DFT results

Q: What does PBEsol give for ZrGeO4 (Cm) (on the lattice of TiGeO4) (remark: doubtful)?
A: The directionally averaged hole effective mass (harmonic mean) is 5.712 m_e.

Task: estimate the MACE-MPA-0 (machine-learned potential) result for Y5NiTe4 (I4/m) (on the lattice of Y5NiSe4).
Answer: B0 113 GPa